DFT results

CCCHCCF2 adsorbed on Al-terminated θ-CuAl2(001) / rev-vdW-DF2 / minimum adsorbate–surface C–Al distance 1.97 Å / minimum adsorbate–surface C–Cu distance 2.09 Å / length of the longest C-C bond within the adsorbed species 1.50 Å / C–H bond length in the adsorbate 1.10 Å / largest C-F bond length inside the adsorbate 1.41 Å
CH3CCHC(CH3)O adsorbed on Al/Ni-terminated NiAl(110) / rev-vdW-DF2 / minimum adsorbate–surface C–Al distance 2.02 Å / minimum adsorbate–surface C–Ni distance 1.96 Å / minimum adsorbate–surface O–Al distance 1.91 Å / length of the longest C-C bond within the adsorbed species 1.52 Å / C–O bond length in the adsorbate 1.48 Å
star-C4 adsorbed on Al-terminated Al3Ti(110), star-C4: three bare carbon atoms around a fourth / rev-vdW-DF2 / minimum adsorbate–surface C–Al distance 1.92 Å / minimum adsorbate–surface C–Ti distance 2.11 Å / length of the longest C-C bond within the adsorbed species 1.46 Å
Pt(MeCp)Me3 adsorbed on bare α-Al2O3(0001), molecular adsorption, coverage 0.73 nm⁻² / r²SCAN+rVV10 / shortest C-Al bond length between adsorbate and surface 2.20 Å / largest change in d(Pt–C) from the free to the adsorbed molecule 0.059 Å / maximum change in C–C bond length upon adsorption 0.027 Å